Task: estimate the revTPSS result for NbCrN$_2$ (P4/mmm, tetragonal).
Answer: density of states within about 0.2 eV of the Fermi level 0.438 states/eV per atom, mean Fermi velocity 6.125 10⁵ m/s, spin polarisation near the Fermi level 0.25 % and largest spin moment on one atom 2.378 μB

Task: estimate the LAK result for Ge$_7$C (P$\bar{4}$3m, cubic).
Answer: density of states within about 0.2 eV of the Fermi level 0.053 states/eV per atom

Q: What does DFT-PBE give for NaSmS$_2$ (P4/mmm, tetragonal) ((001) plane strained biaxially by -0.8%)?
A: The density of states within about 0.2 eV of the Fermi level is 1.640 states/eV per atom, the mean Fermi velocity is 0.805 10⁵ m/s, the spin polarisation near the Fermi level is 99.49 %, the largest spin moment on one atom is 5.165 μB, the energy relative to the unstrained cell is 1.436 meV/atom and the mean in-plane stress, positive in tension is -1.063 GPa.

Task: estimate the DFT-PBE result for LaRu$_2$BiO$_6$ (R32, rhombohedral).
Answer: density of states within about 0.2 eV of the Fermi level 0.621 states/eV per atom, spin polarisation near the Fermi level -43.97 % and largest spin moment on one atom 0.584 μB

Task: estimate the rev-vdW-DF2 result for MoPI (P$\bar{6}$m2, hexagonal) (at 1 GPa).
Answer: density of states within about 0.2 eV of the Fermi level 0.787 states/eV per atom

Task: estimate the DFT-r2SCAN result for L12 AuPd$_3$.
Answer: density of states within about 0.2 eV of the Fermi level 1.172 states/eV per atom

Task: estimate the DFT-PBEsol result for nickel monoselenide (NiSe) (P4$_2$/mmc, tetragonal) (uniaxial ε_[001] = +3%, ε$_⊥$ = 0) (remark: doubtful: the average over energy may be far from the value at the Fermi level itself, and can even change the other way).
Answer: density of states within about 0.2 eV of the Fermi level 0.708 states/eV per atom

Q: What does DFT-r2SCAN give for α-hafnium metal ((10$\bar{1}$0) plane strained biaxially by +1.5%)?
A: The density of states within about 0.2 eV of the Fermi level is 0.682 states/eV per atom, the mean Fermi velocity is 4.471 10⁵ m/s, the energy relative to the unstrained cell is 6.281 meV/atom and the mean in-plane stress, positive in tension is 2.992 GPa.

Q: What does optB88-vdW give for Ta$_2$Mo$_3$Co$_3$ (Amm2, orthorhombic) (at 6 GPa)?
A: The density of states within about 0.2 eV of the Fermi level is 1.223 states/eV per atom.

Task: estimate the rev-vdW-DF2 result for TiReS$_4$ (P$\bar{6}$m2, hexagonal) (keeping the WReS$_4$ lattice).
Answer: density of states within about 0.2 eV of the Fermi level 0.729 states/eV per atom, spin polarisation near the Fermi level 23.69 % and largest spin moment on one atom 0.429 μB

Task: estimate the DFT-PBEsol result for TaNbC$_2$ (P4/mmm, tetragonal) ((110) plane strained biaxially by -0.75%).
Answer: density of states within about 0.2 eV of the Fermi level 0.328 states/eV per atom, mean Fermi velocity 8.722 10⁵ m/s, energy relative to the unstrained cell 3.679 meV/atom and mean in-plane stress, positive in tension -6.655 GPa

Q: What does DFT-PBEsol give for FeLiOS (P4/nmm, tetragonal) (remark: not the ground state)?
A: The density of states within about 0.2 eV of the Fermi level is 0.826 states/eV per atom, the spin polarisation near the Fermi level is -1.03 % and the largest spin moment on one atom is 3.549 μB.

Task: estimate the RPBE result for Ti$_3$MoRuCo (P4mm, tetragonal) ((001) plane strained biaxially by -1%).
Answer: density of states within about 0.2 eV of the Fermi level 0.742 states/eV per atom, spin polarisation near the Fermi level -4.80 % and largest spin moment on one atom 0.569 μB

Task: estimate the DFT-r2SCAN result for TaGe (Fm$\bar{3}$m, cubic).
Answer: density of states within about 0.2 eV of the Fermi level 0.573 states/eV per atom

Q: What does DFT (LDA) give for HfTiGeSi$_3$ (C2, monoclinic)?
A: The density of states within about 0.2 eV of the Fermi level is 0.349 states/eV per atom.

Q: What does DFT-PBEsol give for Sr2CuCoO6 (P4/mmm) (+2% uniaxial strain along [100], other dimensions held)?
A: The density of states within about 0.2 eV of the Fermi level is 0.650 states/eV per atom, the spin polarisation near the Fermi level is -60.96 %, the largest spin moment on one atom is 1.864 μB, the energy relative to the unstrained cell is 2.529 meV/atom and the uniaxial stress, positive in tension is 4.021 GPa.